{"formula": "WVCS", "sg": "R3m", "xc": "r²SCAN", "resistivity times mean free path, ρλ (along c) [10⁻¹⁶ Ω m²]": 12.46}
{"formula": "diamond (carbon)", "case": "under 5 GPa", "xc": "HSE06@PBE", "calculated smallest direct gap [eV]": 6.986, "observed": "C (diamond, Fd-3m) at ambient pressure: smallest direct gap 7.3 eV (298 K)"}